tetragonal BaTiO3(001) film (space group P4mm) between two short-circuited SrO-terminated SrRuO3(001) electrodes, 17 cation planes thick, ending in TiO2, at -2.2% biaxial strain, cubic perovskite SrRuO3 strained to fit the film, abrupt single-domain model, planes counted from the interface that the polarization points away from by r2SCAN+rVV10 (remark: not checked against measurements) → Bader charge averaged over the cations in cation plane 1 2.30 e, Bader charge averaged over the cations in cation plane 2 1.56 e, Bader charge averaged over the cations in cation plane 3 2.28 e, Bader charge averaged over the cations in cation plane 4 1.56 e, Bader charge averaged over the cations in cation plane 5 2.28 e, Bader charge averaged over the cations in cation plane 6 1.56 e
(111)-oriented polar orthorhombic Hf0.5Zr0.5O2 (space group Pca2_1) between short-circuited tungsten-terminated WN(0001) electrodes, 6 cation planes thick, ordered alloy, NiAs-type WN strained to fit the film, abrupt single-domain model, polarization counted from cubic fluorite, planes counted from the interface that the polarization points away from by r2SCAN+rVV10 (remark: not checked against measurements) → Bader charge averaged over the cations in cation plane 1 2.52 e, Bader charge averaged over the cations in cation plane 2 2.67 e, Bader charge averaged over the cations in cation plane 3 2.67 e, Bader charge averaged over the cations in cation plane 4 2.67 e, Bader charge averaged over the cations in cation plane 5 2.67 e, Bader charge averaged over the cations in cation plane 6 2.41 e
short-circuited metal-insulator-metal stack (metal: Al(111), insulator: wurtzite Al0.67Sc0.33N(0001)), 8 cation planes thick, ordered alloy with zigzag chains of the rarer cation, fcc Al strained to fit the film, abrupt single-domain model, with 1/3 N added for each outermost cation at its top interface, polarized away from the top interface, planes counted from the interface that the polarization points away from by r2SCAN+rVV10 (remark: not checked against measurements; an electrode reconstructed) → Bader charge averaged over the cations in cation plane 1 2.23 e, Bader charge averaged over the cations in cation plane 2 2.23 e, Bader charge averaged over the cations in cation plane 3 2.22 e, Bader charge averaged over the cations in cation plane 4 2.23 e, Bader charge averaged over the cations in cation plane 5 2.23 e, Bader charge averaged over the cations in cation plane 6 2.23 e
wurtzite AlN(0001) film sandwiched between Nb-terminated NbN(111) electrodes under short-circuit conditions, 8 cation planes thick, rock-salt NbN strained to fit the film, abrupt single-domain model, planes counted from the interface that the polarization points away from by r2SCAN+rVV10 (remark: not checked against measurements; an electrode reconstructed) → Bader charge averaged over the cations in cation plane 1 2.40 e, Bader charge averaged over the cations in cation plane 2 2.40 e, Bader charge averaged over the cations in cation plane 3 2.40 e, Bader charge averaged over the cations in cation plane 4 2.40 e, Bader charge averaged over the cations in cation plane 5 2.40 e, Bader charge averaged over the cations in cation plane 6 2.40 e
ferroelectric o-phase (Pca21) HfO2 (111) layer between two grounded Ru (0001) contacts, 6 cation planes thick, hcp Ru strained to fit the film, abrupt single-domain model, polarization counted from cubic fluorite, polarized from bottom to top, with one O vacancy in the outermost layer at the bottom interface, one per 45 Å², neutral cell, planes counted from the interface that the polarization points away from by r2SCAN+rVV10 (remark: not checked against measurements) → Bader charge averaged over the cations in cation plane 1 2.49 e, Bader charge averaged over the cations in cation plane 2 2.66 e, Bader charge averaged over the cations in cation plane 3 2.66 e, Bader charge averaged over the cations in cation plane 4 2.66 e, Bader charge averaged over the cations in cation plane 5 2.66 e, Bader charge averaged over the cations in cation plane 6 2.51 e
short-circuited metal-insulator-metal stack (metal: W(111), insulator: wurtzite AlN(0001)), 8 cation planes thick, bcc W strained to fit the film, abrupt single-domain model, planes counted from the interface that the polarization points away from by r2SCAN+rVV10 (remark: not checked against measurements) → Bader charge averaged over the cations in cation plane 1 2.39 e, Bader charge averaged over the cations in cation plane 2 2.40 e, Bader charge averaged over the cations in cation plane 3 2.40 e, Bader charge averaged over the cations in cation plane 4 2.40 e, Bader charge averaged over the cations in cation plane 5 2.40 e, Bader charge averaged over the cations in cation plane 6 2.40 e
a shorted capacitor of tetragonal (P4mm) PbTiO3 (001) between Ag(001) electrodes, 17 cation planes thick, ending in TiO2, fcc Ag strained to fit the film, abrupt single-domain model, planes counted from the interface that the polarization points away from by r2SCAN+rVV10 (remark: not checked against measurements; the electrode is strained by up to 5.0%) → Bader charge averaged over the cations in cation plane 1 2.24 e, Bader charge averaged over the cations in cation plane 2 1.44 e, Bader charge averaged over the cations in cation plane 3 2.31 e, Bader charge averaged over the cations in cation plane 4 1.43 e, Bader charge averaged over the cations in cation plane 5 2.31 e, Bader charge averaged over the cations in cation plane 6 1.44 e
short-circuited metal-insulator-metal stack (metal: Pt(111), insulator: wurtzite AlN(0001)), 16 cation planes thick, fcc Pt strained to fit the film, abrupt single-domain model, planes counted from the interface that the polarization points away from by r2SCAN+rVV10 (remark: not checked against measurements; an electrode reconstructed) → Bader charge averaged over the cations in cation plane 1 2.40 e, Bader charge averaged over the cations in cation plane 2 2.40 e, Bader charge averaged over the cations in cation plane 3 2.40 e, Bader charge averaged over the cations in cation plane 4 2.40 e, Bader charge averaged over the cations in cation plane 5 2.40 e, Bader charge averaged over the cations in cation plane 6 2.40 e
a shorted capacitor of tetragonal (P4mm) KNbO3 (001) between Pt(001) electrodes, 17 cation planes thick, ending in KO, fcc Pt strained to fit the film, abrupt single-domain model, planes counted from the interface that the polarization points away from by r2SCAN+rVV10 (remark: not checked against measurements) → Bader charge averaged over the cations in cation plane 1 0.80 e, Bader charge averaged over the cations in cation plane 2 2.84 e, Bader charge averaged over the cations in cation plane 3 0.83 e, Bader charge averaged over the cations in cation plane 4 2.86 e, Bader charge averaged over the cations in cation plane 5 0.83 e, Bader charge averaged over the cations in cation plane 6 2.86 e
short-circuited metal-insulator-metal stack (metal: Pt(111), insulator: wurtzite Al0.67Sc0.33N(0001)), 8 cation planes thick, ordered alloy with zigzag chains of the rarer cation, fcc Pt strained to fit the film, abrupt single-domain model, with 1/3 N removed for each outermost cation at its top interface, polarized away from the top interface, planes counted from the interface that the polarization points away from by r2SCAN+rVV10 (remark: not checked against measurements) → Bader charge averaged over the cations in cation plane 1 2.16 e, Bader charge averaged over the cations in cation plane 2 2.23 e, Bader charge averaged over the cations in cation plane 3 2.23 e, Bader charge averaged over the cations in cation plane 4 2.22 e, Bader charge averaged over the cations in cation plane 5 2.23 e, Bader charge averaged over the cations in cation plane 6 2.23 e
tetragonal PbTiO3(001) film (space group P4mm) between two short-circuited RuO2-terminated SrRuO3(001) electrodes, 21 cation planes thick, ending in PbO, cubic perovskite SrRuO3 strained to fit the film, abrupt single-domain model, planes counted from the interface that the polarization points away from by r2SCAN+rVV10 (remark: not checked against measurements) → Bader charge averaged over the cations in cation plane 1 1.46 e, Bader charge averaged over the cations in cation plane 2 2.30 e, Bader charge averaged over the cations in cation plane 3 1.43 e, Bader charge averaged over the cations in cation plane 4 2.30 e, Bader charge averaged over the cations in cation plane 5 1.43 e, Bader charge averaged over the cations in cation plane 6 2.30 e
tetragonal KNbO3(001) film (space group P4mm) between two short-circuited SrO-terminated SrNbO3(001) electrodes, 17 cation planes thick, ending in NbO2, cubic perovskite SrNbO3 strained to fit the film, abrupt single-domain model, planes counted from the interface that the polarization points away from by r2SCAN+rVV10 (remark: not checked against measurements) → Bader charge averaged over the cations in cation plane 1 2.72 e, Bader charge averaged over the cations in cation plane 2 0.83 e, Bader charge averaged over the cations in cation plane 3 2.79 e, Bader charge averaged over the cations in cation plane 4 0.83 e, Bader charge averaged over the cations in cation plane 5 2.82 e, Bader charge averaged over the cations in cation plane 6 0.83 e
a shorted capacitor of wurtzite Al0.75Y0.25N (0001) between N-ended NbN(111) electrodes, 8 cation planes thick, ordered alloy with zigzag chains of the rarer cation, rock-salt NbN strained to fit the film, abrupt single-domain model, planes counted from the interface that the polarization points away from by r2SCAN+rVV10 (remark: not checked against measurements; the electrode is strained by up to 7.4%; an electrode reconstructed) → Bader charge averaged over the cations in cation plane 1 2.30 e, Bader charge averaged over the cations in cation plane 2 2.28 e, Bader charge averaged over the cations in cation plane 3 2.27 e, Bader charge averaged over the cations in cation plane 4 2.28 e, Bader charge averaged over the cations in cation plane 5 2.28 e, Bader charge averaged over the cations in cation plane 6 2.28 e
ferroelectric o-phase (Pca21) Hf0.5Zr0.5O2 (111) layer between two grounded Ru (0001) contacts, 6 cation planes thick, ordered alloy, hcp Ru strained to fit the film, abrupt single-domain model, polarization counted from cubic fluorite, with 1/4 O added for each outermost cation at its top interface, polarized toward the top interface, planes counted from the interface that the polarization points away from by r2SCAN+rVV10 (remark: not checked against measurements) → Bader charge averaged over the cations in cation plane 1 2.57 e, Bader charge averaged over the cations in cation plane 2 2.67 e, Bader charge averaged over the cations in cation plane 3 2.67 e, Bader charge averaged over the cations in cation plane 4 2.67 e, Bader charge averaged over the cations in cation plane 5 2.67 e, Bader charge averaged over the cations in cation plane 6 2.58 e
a shorted capacitor of polar (Pca21) ZrO2 (001) between Co-ended CoSi2(001) electrodes, 8 cation planes thick, fluorite-type CoSi2 strained to fit the film, abrupt single-domain model, polarization counted from cubic fluorite, planes counted from the interface that the polarization points away from by r2SCAN+rVV10 (remark: not checked against measurements) → Bader charge averaged over the cations in cation plane 1 2.62 e, Bader charge averaged over the cations in cation plane 2 2.68 e, Bader charge averaged over the cations in cation plane 3 2.68 e, Bader charge averaged over the cations in cation plane 4 2.68 e, Bader charge averaged over the cations in cation plane 5 2.68 e, Bader charge averaged over the cations in cation plane 6 2.68 e
tetragonal PbTiO3(001) film (space group P4mm) between two short-circuited SrO-terminated SrIrO3(001) electrodes, 17 cation planes thick, ending in TiO2, cubic perovskite SrIrO3 strained to fit the film, abrupt single-domain model, planes counted from the interface that the polarization points away from by r2SCAN+rVV10 (remark: not checked against measurements) → Bader charge averaged over the cations in cation plane 1 2.31 e, Bader charge averaged over the cations in cation plane 2 1.44 e, Bader charge averaged over the cations in cation plane 3 2.32 e, Bader charge averaged over the cations in cation plane 4 1.44 e, Bader charge averaged over the cations in cation plane 5 2.32 e, Bader charge averaged over the cations in cation plane 6 1.44 e
short-circuited metal-insulator-metal stack (metal: Pd(110), insulator: wurtzite AlN(0001)), 8 cation planes thick, fcc Pd strained to fit the film, abrupt single-domain model, planes counted from the interface that the polarization points away from by r2SCAN+rVV10 (remark: not checked against measurements) → Bader charge averaged over the cations in cation plane 1 2.39 e, Bader charge averaged over the cations in cation plane 2 2.40 e, Bader charge averaged over the cations in cation plane 3 2.40 e, Bader charge averaged over the cations in cation plane 4 2.40 e, Bader charge averaged over the cations in cation plane 5 2.40 e, Bader charge averaged over the cations in cation plane 6 2.40 e
a shorted capacitor of tetragonal (P4mm) BaTiO3 (001) between Rh(001) electrodes, 16 cation planes thick, ending in TiO2 below and BaO above, fcc Rh strained to fit the film, abrupt single-domain model, polarized toward the top interface, planes counted from the interface that the polarization points away from by r2SCAN+rVV10 (remark: not checked against measurements) → Bader charge averaged over the cations in cation plane 1 2.14 e, Bader charge averaged over the cations in cation plane 2 1.57 e, Bader charge averaged over the cations in cation plane 3 2.28 e, Bader charge averaged over the cations in cation plane 4 1.56 e, Bader charge averaged over the cations in cation plane 5 2.28 e, Bader charge averaged over the cations in cation plane 6 1.56 e
wurtzite-phase AlN(0001) film with top and bottom IrAl(110) electrodes shorted together, 8 cation planes thick, CsCl-type IrAl strained to fit the film, abrupt single-domain model, polarized from bottom to top, with one N moved from the film's outermost layer into the electrode at the bottom interface, one per 83 Å², neutral cell, planes counted from the interface that the polarization points away from by r2SCAN+rVV10 (remark: not checked against measurements; the electrode is strained by up to 5.8%; an electrode reconstructed) → Bader charge averaged over the cations in cation plane 1 2.36 e, Bader charge averaged over the cations in cation plane 2 2.40 e, Bader charge averaged over the cations in cation plane 3 2.40 e, Bader charge averaged over the cations in cation plane 4 2.40 e, Bader charge averaged over the cations in cation plane 5 2.40 e, Bader charge averaged over the cations in cation plane 6 2.40 e
a shorted capacitor of polar (Pca21) Hf0.5Zr0.5O2 (001) between W(110) electrodes, 8 cation planes thick, ordered alloy, bcc W strained to fit the film, abrupt single-domain model, polarization counted from cubic fluorite, polarized from bottom to top, with one O moved from the film's outermost layer into the electrode at the top interface, one per 79 Å², neutral cell, planes counted from the interface that the polarization points away from by r2SCAN+rVV10 (remark: not checked against measurements) → Bader charge averaged over the cations in cation plane 1 2.45 e, Bader charge averaged over the cations in cation plane 2 2.67 e, Bader charge averaged over the cations in cation plane 3 2.67 e, Bader charge averaged over the cations in cation plane 4 2.67 e, Bader charge averaged over the cations in cation plane 5 2.67 e, Bader charge averaged over the cations in cation plane 6 2.67 e
a shorted capacitor of polar (Pca21) Hf0.5Zr0.5O2 (111) between Pt(111) electrodes, 6 cation planes thick, ordered alloy, fcc Pt strained to fit the film, abrupt single-domain model, polarization counted from cubic fluorite, polarized from bottom to top, with one O vacancy just above cation plane 1 from the bottom (by its place in the cubic fluorite), on a site that is fourfold in the bulk, one per 45 Å², neutral cell, planes counted from the interface that the polarization points away from by r2SCAN+rVV10 (remark: not checked against measurements; an electrode reconstructed) → Bader charge averaged over the cations in cation plane 1 2.57 e, Bader charge averaged over the cations in cation plane 2 2.66 e, Bader charge averaged over the cations in cation plane 3 2.67 e, Bader charge averaged over the cations in cation plane 4 2.67 e, Bader charge averaged over the cations in cation plane 5 2.67 e, Bader charge averaged over the cations in cation plane 6 2.58 e
a shorted capacitor of wurtzite Al0.67Sc0.33N (0001) between Ti-ended TiN(111) electrodes, 8 cation planes thick, ordered alloy with zigzag chains of the rarer cation, rock-salt TiN strained to fit the film, abrupt single-domain model, with 2/3 N added for each outermost cation at its top interface, polarized away from the top interface, planes counted from the interface that the polarization points away from by r2SCAN+rVV10 (remark: not checked against measurements; the electrode is strained by up to 5.6%; an electrode reconstructed) → Bader charge averaged over the cations in cation plane 1 2.22 e, Bader charge averaged over the cations in cation plane 2 2.23 e, Bader charge averaged over the cations in cation plane 3 2.22 e, Bader charge averaged over the cations in cation plane 4 2.22 e, Bader charge averaged over the cations in cation plane 5 2.23 e, Bader charge averaged over the cations in cation plane 6 2.23 e
a shorted capacitor of polar (Pca21) Hf0.5Zr0.5O2 (001) between O-ended IrO2(100) electrodes, 8 cation planes thick, ordered alloy, rutile IrO2 strained to fit the film, abrupt single-domain model, polarization counted from cubic fluorite, polarized from bottom to top, with one O vacancy in the outermost layer at the bottom interface, one per 79 Å², neutral cell, planes counted from the interface that the polarization points away from by r2SCAN+rVV10 (remark: not checked against measurements; the film became distorted at an interface) → Bader charge averaged over the cations in cation plane 1 2.64 e, Bader charge averaged over the cations in cation plane 2 2.67 e, Bader charge averaged over the cations in cation plane 3 2.67 e, Bader charge averaged over the cations in cation plane 4 2.67 e, Bader charge averaged over the cations in cation plane 5 2.67 e, Bader charge averaged over the cations in cation plane 6 2.67 e
a shorted capacitor of wurtzite Al0.75Sc0.25N (0001) between Cu(111) electrodes, 8 cation planes thick, ordered alloy with zigzag chains of the rarer cation, fcc Cu strained to fit the film, abrupt single-domain model, planes counted from the interface that the polarization points away from by r2SCAN+rVV10 (remark: not checked against measurements) → Bader charge averaged over the cations in cation plane 1 2.26 e, Bader charge averaged over the cations in cation plane 2 2.27 e, Bader charge averaged over the cations in cation plane 3 2.27 e, Bader charge averaged over the cations in cation plane 4 2.27 e, Bader charge averaged over the cations in cation plane 5 2.27 e, Bader charge averaged over the cations in cation plane 6 2.27 e